Simulation summary

[DD-r2SCAN] silicon-I, tin-nitrogen pair (Sn_{Si}–Nᵢ), net spin moment: 0 μB for charge +1, 1 μB for charge 0 (remark: such barriers missed their lab check, and real ones can be far lower): Marcus barrier for electron capture in charge state +1 = 0.54 eV, classical thermal barrier for hole capture from the 1D configuration-coordinate model, starting charge state 0 = 0.64 eV, Marcus barrier height for hole trapping at the defect with charge 0 = 0.47 eV